| Crystal | Symmetry | Functional | Remark | Atomic volume [Å^3/atom] |
|---|---|---|---|---|
| W2TiIrO8 | Cmm2 | PET-OMat-S (machine-learned potential) | doubtful: it relaxed to a cell whose proportions differ from the given one's by over 8% | 11.6 |